substitutional Ni at the Σ5(210)[001] symmetric tilt grain boundary in fcc Cu, 0.14 nm² of boundary per Ni atom, tensile test along the boundary normal at T = 0 K, in-plane lattice constants held fixed, 30-site bicrystal, shortest in-plane dimension 3.6 Å, boundary separation 12 Å / r²SCAN (remark: the boundary hardly binds this guest, so it's unlikely to reach this coverage) / mean lateral stress at the highest normal stress, tension positive: 13.8 GPa / shear traction on the boundary plane at the peak normal stress: 0.0 GPa
HfO<sub>2</sub>(-111) (monoclinic, hydroxylated, 2.3 terminal OH nm⁻² + 2.3 bridging OH nm⁻²), surface Hf atom (bonded to 6 O, and to Cl of the adsorbate; 1.5 Å below the adsorbate-free surface's top heavy atom; one of 2 alike) beside reacted SiMeCl3 (split into CH3Cl2Si (on Hf and O) and Cl (on Hf)), adsorption density 0.76 nm⁻² / PBEsol ΔSCF on r²SCAN+rVV10 geometries (remark: its lab check passed, but had no case like this; its calibration, in a metal, may not carry over; other products may be lower; less sure for a transition metal in a compound) / BE(Hf 4f7/2) relative to E<sub>vac</sub> of the surface prior to adsorption (single-line experimental calibration): 21.05 eV